Computed values

We ran transition-state theory on RPBE//r2SCAN+rVV10 on the reaction O-NbF4* + H2O → O-NbF3(OH)* + HF (co-reactant's ligand exchange; following O-H* + NbF5 → O-NbF4* + HF; the grafted Nb is bonded to one O and one OH of the surface) on α-cristobalite SiO2(101) with 4.9 single silanols per nm² (1.63 nm² cell) (remark: r2SCAN+rVV10 missed its lab check on barriers; the products lie above the transition state) and found that its log10 of the pseudo-first-order rate constant (s⁻¹) for reaction of a free site with the gas at 1 Torr and 200 °C is -1.3, its log10 of the pseudo-first-order rate constant (s⁻¹) for reaction of a free site with the gas at 1 Torr and 300 °C is -0.8, its log10 of the pseudo-first-order rate constant (s⁻¹) for reaction of a free site with the gas at 1 Torr and 400 °C is -0.4, its log10(k/s⁻¹) from the adsorbed state at 100 °C is 3.2, its log10(k/s⁻¹) from the adsorbed state at 200 °C is 5.1 and its log10(k/s⁻¹) from the adsorbed state at 300 °C is 6.3.
When the etch step (*Ge)SiHCl2 + HCl(g) → *GeH + SiHCl3(g) (HCl breaking the last Si-Ge back bond) on Ge(111) with a monolayer of H (one on each outermost Ge atom) (1.25 nm² supercell) is calculated with transition-state theory on HSE06-D3(BJ)//r2SCAN+rVV10 (remark: r2SCAN+rVV10 missed its lab check on barriers), the log₁₀[r(1 Torr, 25 °C)/s⁻¹] for reaction from the gas phase (r per free site) is -20.2, the log₁₀[r(1 Torr, 250 °C)/s⁻¹] for reaction from the gas phase (r per free site) is -10.4, the log₁₀[r(1 Torr, 600 °C)/s⁻¹] for reaction from the gas phase (r per free site) is -5.0, the log10(k/s⁻¹) for barrier crossing from the adsorbed state at 25 °C is -15.5 and the log10(k/s⁻¹) for barrier crossing from the adsorbed state at 250 °C is -4.3.